crystal & space group & case & functional & remark & result \\
\hline
Ta2TiCr2C5 & No. 160 & - & GGA-PBEsol & not the ground state & density of states within about 0.4 eV of the Fermi level 0.560 states/eV per atom; spin polarisation near the Fermi level 37.73 %; largest spin moment on one atom 1.388 μB \\
Fe2Sr3O4Cl2 & No. 139 & point defect H_i⁰, 33 atoms per supercell & r²SCAN & - & density of states within about 0.4 eV of the Fermi level 0.159 states/eV per atom; spin polarisation near the Fermi level -45.04 %; net spin moment of the cell 21.01 μB; largest spin moment on one atom 3.211 μB \\
Ga5AgCa2 & No. 11 & point defect V_Ag⁰, 32 atoms per supercell & GGA-PBEsol & - & density of states within about 0.4 eV of the Fermi level 0.332 states/eV per atom \\
ZnAg2La5 & No. 140 & - & HSE & - & density of states within about 0.4 eV of the Fermi level 0.912 states/eV per atom \\
AlB2 & No. 191 & point defect Cu_Al, substitution level 1/8 & SCAN & - & density of states within about 0.4 eV of the Fermi level 0.122 states/eV per atom \\
In3Ru2Sc3 & No. 157 & point defect In_i⁰, 24 atoms per supercell & r²SCAN & - & density of states within about 0.4 eV of the Fermi level 0.649 states/eV per atom \\
SnIn2PdCu5Sb & No. 6 & - & r²SCAN & - & density of states within about 0.4 eV of the Fermi level 0.270 states/eV per atom; energy of mixing from Cu6In2SnSb and Pd6In2SnSb in the Pmm2 structure -31.79 meV/atom \\
Pt2PdSb2 & No. 166 & - & rev-vdW-DF2 & - & density of states within about 0.4 eV of the Fermi level 0.389 states/eV per atom \\
Pd4Sc5Si6 & No. 71 & - & r²SCAN & - & density of states within about 0.4 eV of the Fermi level 0.294 states/eV per atom \\
Al3Co2Si & No. 227 & - & GGA-PBEsol & - & density of states within about 0.4 eV of the Fermi level 0.342 states/eV per atom; shear modulus (Hill average) 101.1 GPa; Young's modulus (Hill average) 251.0 GPa; elastic constant C11 308.9 GPa; elastic constant C12 88.69 GPa; elastic constant C44 95.47 GPa \\
Mg10LaPd2 & P-1 & neutral Mg-on-Pd antisite, 26-atom cell & HSE & - & density of states within about 0.4 eV of the Fermi level 0.432 states/eV per atom \\
BaCu3S3 & R-3 & - & r2SCAN+SOC & - & density of states within about 0.4 eV of the Fermi level 0.639 states/eV per atom \\
Sn3NiPd2La3 & No. 157 & point defect Al_Sn, substitution level 1/9 & HISS & - & density of states within about 0.4 eV of the Fermi level 0.265 states/eV per atom \\
Li3Y2La & No. 123 & - & BEEF-vdW & - & density of states within about 0.4 eV of the Fermi level 1.311 states/eV per atom \\
Ba3Mn2CoO9 & R3m & neutral O vacancy (site 1 of 3), 30-atom cell & HSE & - & density of states within about 0.4 eV of the Fermi level 0.000 states/eV per atom; net spin moment of the cell 0.000 μB; largest spin moment on one atom 2.699 μB \\
ordered Sr0.5Ca0.5Mg0.25Zn0.75 & No. 69 & - & HSE & - & density of states within about 0.4 eV of the Fermi level 0.621 states/eV per atom \\
B27-TiB & - & point defect Ga_B, 25% Ga substitution & HSE & - & density of states within about 0.4 eV of the Fermi level 0.393 states/eV per atom \\
IrGa2O6 & Pnnm & - & r2SCAN+D3(BJ) & - & density of states within about 0.4 eV of the Fermi level 0.441 states/eV per atom \\
InPdGd & No. 157 & point defect V_Pd⁰ (9-fold site), 27 atoms per supercell & HSE & - & density of states within about 0.4 eV of the Fermi level 0.483 states/eV per atom; spin polarisation near the Fermi level -3.04 %; net spin moment of the cell 67.54 μB; largest spin moment on one atom 7.217 μB \\
In3Pt2 & No. 164 & point defect Ge_Pt, substitution level 1/12 & rMS-RPBEl & - & density of states within about 0.4 eV of the Fermi level 0.291 states/eV per atom \\
CuPt2Y & No. 123 & point defect Fe_Pt, substitution level 1/16 & GGA-PBEsol & - & density of states within about 0.4 eV of the Fermi level 0.261 states/eV per atom; spin polarisation near the Fermi level -40.07 %; net spin moment of the cell 1.301 μB; largest spin moment on one atom 1.863 μB \\
MnTaB4 & No. 191 & point defect V_B⁰, 48 atoms per supercell & GGA-PBEsol & - & density of states within about 0.4 eV of the Fermi level 0.288 states/eV per atom; spin polarisation near the Fermi level -6.33 %; largest spin moment on one atom 2.070 μB \\
Al2AuZr & No. 123 & point defect Pt_Au, substitution level 1/8 & GGA-PBEsol & - & density of states within about 0.4 eV of the Fermi level 0.399 states/eV per atom \\
IrTiSi & No. 62 & point defect Li_Ti, substitution level 1/8 & r²SCAN & - & density of states within about 0.4 eV of the Fermi level 0.558 states/eV per atom \\
Zn8Ir4Ca & No. 139 & point defect Ca_Ir⁰, 26 atoms per supercell & OFR2 & - & density of states within about 0.4 eV of the Fermi level 0.408 states/eV per atom \\
Zr5Sb3P & No. 193 & point defect V_P⁰, 36 atoms per supercell & HSE & - & density of states within about 0.4 eV of the Fermi level 0.452 states/eV per atom \\
Y2RuCo & P4/mmm & Rh substituting for Co, 1 in 8 & r²SCAN & doubtful: the cells may be in different spin or electronic states, so their differences needn't come from the stated change & density of states within about 0.4 eV of the Fermi level 0.693 states/eV per atom; net spin moment of the cell 4.233 μB \\
MoTiS2Se2 & No. 6 & - & DFT-LDA & - & density of states within about 0.4 eV of the Fermi level 0.268 states/eV per atom \\
ε-TaN & No. 189 & point defect Cu_Ta (3-fold site), substitution level 1/18 & rVV10 & - & density of states within about 0.4 eV of the Fermi level 0.203 states/eV per atom \\
CoNbSi & No. 129 & point defect In_Si, substitution level 1/8 & SOGGA & - & density of states within about 0.4 eV of the Fermi level 0.561 states/eV per atom \\
CoRh2ScB & No. 123 & point defect Ni_Rh, substitution level 1/12 & DFT-LDA & - & density of states within about 0.4 eV of the Fermi level 0.678 states/eV per atom; spin polarisation near the Fermi level -34.15 %; net spin moment of the cell 4.41 μB; largest spin moment on one atom 0.644 μB \\
W4TaZr & No. 186 & - & r2SCAN+SOC & - & density of states within about 0.4 eV of the Fermi level 0.578 states/eV per atom \\